the reactant complex of the gas-phase silylation AlF3 + SiH2Cl2 → Al(SiHCl2)F2 + HF, singlet by ωB97X-D3(BJ) => Al-F distance (bond that the reaction breaks) 1.67 Å, Al-F Mayer bond order (bond that the reaction breaks) 0.97, H-Si distance (bond that the reaction breaks) 1.46 Å, H-Si Mayer bond order (bond that the reaction breaks) 0.95, Al-Si distance (bond that the reaction forms) 3.34 Å, Al-Si Mayer bond order (bond that the reaction forms) 0.00